{"formula": "manganese dihydride (MnH2)", "sg": "No. 225", "xc": "HSE06", "total magnetic moment per atom [μB per atom]": 1.04}
{"formula": "FePd6Ni2", "sg": "Fmmm", "case": "+2.4% biaxial strain in the (001) plane, other dimensions held", "xc": "r²SCAN", "total magnetic moment per atom [μB per atom]": 0.80}
{"formula": "barium cuprate (BaCuO2)", "sg": "No. 129", "xc": "HSE06", "total magnetic moment per atom [μB per atom]": 0.25}
{"formula": "CrFCl2", "sg": "No. 71", "case": "-1% biaxial strain in the (001) plane", "xc": "DD-r2SCANH", "total magnetic moment per atom [μB per atom]": 0.75}
{"formula": "chi-WCo3", "case": "+2.4% biaxial strain in the (0001) plane, other dimensions held", "xc": "HSE06", "total magnetic moment per atom [μB per atom]": 0.98}
{"formula": "ZnCoTe2", "sg": "No. 115", "xc": "HSE06", "total magnetic moment per atom [μB per atom]": 0.00}
{"formula": "VHf2SeS5", "sg": "No. 8", "case": "at 2 GPa", "xc": "rVV10+SOC", "total magnetic moment per atom [μB per atom]": 0.11}
{"formula": "MgV2O5", "sg": "No. 63", "case": "+2.4% uniaxial strain along [001], other dimensions held", "xc": "vdW-DF-cx", "total magnetic moment per atom [μB per atom]": 0.25}
{"formula": "BaMnOsO6", "sg": "No. 149", "case": "spins up-up-down", "xc": "PBEsol", "remark": "doubtful", "total magnetic moment per atom [μB per atom]": 0.08}
{"formula": "Co3Rh5", "sg": "P4/mmm", "xc": "LDA", "total magnetic moment per atom [μB per atom]": 0.56}
{"formula": "CrAg2", "sg": "I4/mmm", "xc": "rev-vdW-DF2", "total magnetic moment per atom [μB per atom]": 0.00}
{"formula": "Mn2Co4AlGe", "sg": "No. 123", "xc": "PBEsol", "total magnetic moment per atom [μB per atom]": 1.13}
{"formula": "CoPd4Ni2Cu", "sg": "P4mm", "xc": "MGGAC", "total magnetic moment per atom [μB per atom]": 0.60}
{"formula": "CoAg", "sg": "No. 129", "case": "on the lattice of CoPt", "xc": "r²SCAN", "total magnetic moment per atom [μB per atom]": 0.90}
{"formula": "Fe4Mn8In3Ga", "sg": "No. 221", "xc": "AM05", "total magnetic moment per atom [μB per atom]": 1.89}
{"formula": "Li2MnTeO6", "sg": "No. 146", "case": "spins 120° spiral", "xc": "PBEsol", "total magnetic moment per atom [μB per atom]": 0.00}